First-principles data

We ran PBE+D3 on Cs3KPb2O6 (Pm) (remark: doubtful) and found that its directional harmonic mean hole mass ⟨1/mh*⟩⁻¹ is 2.289 mₑ.